First-principles data

OH,H-co-terminated Si(100)-(2×1), one OH and one H per dimer, with same-side placement of every OH in the row, etch step (*Si)2(*SiH)Si(OH) + HBr(g) → (*Si)2SiBr(OH) + *SiH2 (HBr breaking the Si-Si dimer bond), 1.18 nm² cell / transition-state theory on ωB97M-V//r2SCAN+rVV10 (remark: r2SCAN+rVV10 missed its lab check on barriers) / log10(rate/s⁻¹) per free site, from the gas at 1 Torr and 25 °C -10.6 / log10(rate/s⁻¹) per free site, from the gas at 1 Torr and 250 °C -5.0 / log10(rate/s⁻¹) per free site, from the gas at 1 Torr and 600 °C -1.8 / log10 k_ads→TS (s⁻¹) at 25 °C, adsorbed state as reactant -6.2 / log10 k_ads→TS (s⁻¹) at 250 °C, adsorbed state as reactant 2.1 / log10 k_ads→TS (s⁻¹) at 600 °C, adsorbed state as reactant 6.5